Within DFT-PBEsol, LaCuO₂ (R3̄m, #166) (remark: doubtful) is found to have a mh* (harmonic average over directions) of 1.296 m_e.
ordered Na₂Se₀.₂₅S₀.₇₅ (Pm3̄m, #221) was studied in optB88-vdW (remark: doubtful), where its mh* (harmonic average over directions) equals 0.924 m_e.
Within DFT (r2SCAN), ordered AlP₀.₂₅As₀.₅Sb₀.₂₅ (I4̄2m, #121) is found to have a mh* (harmonic average over directions) of 0.321 m_e.
Within DFT-PBEsol, ordered In₀.₄Ga₀.₄Al₀.₂As₀.₆P₀.₄ (Cm, #8) is found to have a mh* (harmonic average over directions) of 0.116 m_e, a Hill shear modulus of 37.29 GPa, a Young's modulus (Voigt–Reuss–Hill average) of 94.75 GPa, a maximum zone-centre phonon frequency ω_max of the modelled cell of 403.5 cm-1, a mixing enthalpy with respect to Imm2 In₂Ga₂AlP₅ and Imm2 In₂Ga₂AlAs₅ of 6.367 meV/atom and a Voigt-Reuss-Hill Poisson ratio ν_VRH of 0.271.
LiCa2NS (P4/mmm) was studied in LAK (remark: doubtful), where its mh* (harmonic average over directions) equals 1.076 m_e.
Within TASK, cesium metaniobate (CsNbO₃) (P4mm, #99) (remark: doubtful) is found to have a mh* (harmonic average over directions) of 1.573 m_e.
VY₂AsO₈ (I4̄m2, #119) was studied in DFT (r2SCAN) (remark: doubtful), where its mh* (harmonic average over directions) equals 3.854 m_e.
Within MS0, OsK₂O₂BrCl₃ (Fmm2, #42) (remark: doubtful) is found to have a mh* (harmonic average over directions) of 2.234 m_e.